DFT results

Task: estimate the r2SCAN+U shifted to the HSE06 gap result for monoclinic perovskite bismuth manganite (#15).
Answer: refractive index n for 589 nm light polarised at 23° to the c axis 2.83, refractive index at 589 nm for light polarized along b 2.99 and RI at 589 nm (vibration direction 44° from a) 3.11

Task: estimate the r2SCAN shifted to the HSE06 gap result for NaB15 (#24).
Answer: refractive index na at 589 nm 3.19, refractive index at 589 nm for light polarized along b 3.07 and refractive index n in the crystallographic c direction at λ = 589 nm 2.89

Task: estimate the r2SCAN+U shifted to the HSE06 gap result for TlCrWO6 (#149).
Answer: no(589 nm) 2.58 and refractive index n in the crystallographic c direction at λ = 589 nm 2.48

Q: What does r2SCAN shifted to the HSE06 gap give for PdSi3P4 (#121)?
A: The no(589 nm) is 4.61 and the refractive index n in the crystallographic c direction at λ = 589 nm is 5.18.